Simulation summary

| formula | functional | remark | reaction energy for separately adsorbed reactants and products [eV] |
|---|---|---|---|
| dissociation of adsorbed CH₂C(C)C(CH₃)CO into adsorbed CHC(C)C(CH₃)CO and H on Ru(101̄5) | RPBE//rev-vdW-DF2 | not checked against measurements | -0.07 |